DFT results

NaMgAlH6 [R3] by DFT (r2SCAN) => energy above competing phases 35 meV/atom
monoclinic niobium vanadium sulfide (Nb6VS8) [P2/m] by DFT (r2SCAN) => energy above competing phases 39 meV/atom, states at Fermi level 0.34 per eV per atom
rhombohedral sodium bismuth oxide (NaBiO3) [R3c] by DFT (r2SCAN) => energy above competing phases 44 meV/atom
tetragonal potassium zirconium rhodium arsenide (KZrRh5As2) [P4/mmm] by DFT (PBE) => energy above competing phases 21 meV/atom
Re10Ga11Si9 [P4] by DFT (r2SCAN) => energy above competing phases 18 meV/atom, cohesive energy 5.24 eV/atom
tetragonal copper rhenium oxide (CuReO4) [I-4] by r2SCAN+rVV10 => energy above competing phases 96 meV/atom
monoclinic Ta-Ni-Sn compound Ta5Ni6Sn6 [Cm] by DFT (r2SCAN) => energy above competing phases 11 meV/atom, states at Fermi level 0.29 per eV per atom
orthorhombic AlSbO4 [P21212] by r2SCAN+rVV10 => energy above competing phases 30 meV/atom
monoclinic cadmium iodide (CdI) [C2/m] by r2SCAN+D4 => energy above competing phases 48 meV/atom
AuThNTe [P4/nmm] by r2SCAN+rVV10 => energy above competing phases 98 meV/atom
triclinic sodium hafnium fluoride (Na2HfF6) [P-1] by DFT (r2SCAN) => energy above competing phases 10 meV/atom
monoclinic InSbO4 [P21/c] by r2SCAN+rVV10 => energy above competing phases -98 meV/atom